Sc6PdSb2 (scandium palladium antimonide) (P-62m) | DFT (r2SCAN) | interband ε2 averaged over 800–2500 nm 30
Y6C2Te3Se (C2/m) | DFT (r2SCAN) | interband ε2 averaged over 800–2500 nm 6.2
La2Ni4InP3 (lanthanum nickel indium phosphide) (P-4m2) | DFT (r2SCAN) | interband ε2 averaged over 800–2500 nm 24
ZrGa2 intermetallic (I41/amd) | DFT (r2SCAN) | interband ε2 averaged over 800–2500 nm 36
La2Pd6Zn intermetallic (P-3m1) | DFT (r2SCAN) | interband ε2 averaged over 800–2500 nm 18
Zr5AlPb3 intermetallic (P63/mcm) | DFT (r2SCAN) | interband ε2 averaged over 800–2500 nm 27
Ca2PdZn4Si3 (calcium palladium zinc silicide) (P-4m2) | DFT (r2SCAN) | interband ε2 averaged over 800–2500 nm 21
Ti4Ru5Ga (P4/mmm) | DFT (r2SCAN) | interband ε2 averaged over 800–2500 nm 14
V2Co2Pt (P4/mbm) | DFT (r2SCAN) | interband ε2 averaged over 800–2500 nm 47
Na3Tl2TaSe6 (sodium thallium tantalum selenide) (C2/m) | r²SCAN+rVV10 | interband ε2 averaged over 800–2500 nm 14
La3IrPd2 intermetallic (Cmmm) | DFT (r2SCAN) | interband ε2 averaged over 800–2500 nm 19
CaTaIr2 intermetallic (P4/mmm) | DFT (r2SCAN) | interband ε2 averaged over 800–2500 nm 29
TlAgI3 (thallium silver iodide) (P21/m) | r²SCAN+rVV10 | interband ε2 averaged over 800–2500 nm 10
NiTi6N3 (nickel titanium nitride) (P21/m) | DFT (r2SCAN) | interband ε2 averaged over 800–2500 nm 40
La5NiGe3 (P63/mcm) | DFT (r2SCAN) | interband ε2 averaged over 800–2500 nm 28
CaAuZn2Si (calcium gold zinc silicide) (I4mm) | DFT (r2SCAN) | interband ε2 averaged over 800–2500 nm 8.9
La2Ni4GaSb3 (P-4m2) | DFT (r2SCAN) | interband ε2 averaged over 800–2500 nm 23
Ti2CTe (R3m) | DFT (r2SCAN) | interband ε2 averaged over 800–2500 nm 35
LaNbGe (lanthanum niobium germanide) (P4/nmm) | DFT (r2SCAN) | interband ε2 averaged over 800–2500 nm 18
BaMgTl intermetallic (P4/nmm) | DFT (r2SCAN) | interband ε2 averaged over 800–2500 nm 20
Y3Ru2Sn3 intermetallic (C2/m) | DFT (r2SCAN) | interband ε2 averaged over 800–2500 nm 37
MgAu3Zn4 intermetallic (Immm) | DFT (r2SCAN) | interband ε2 averaged over 800–2500 nm 37
HfZrSbP (P63mc) | DFT (r2SCAN) | interband ε2 averaged over 800–2500 nm 35
PdPt2Cu5 intermetallic (I4/mmm) | DFT (r2SCAN) | interband ε2 averaged over 800–2500 nm 36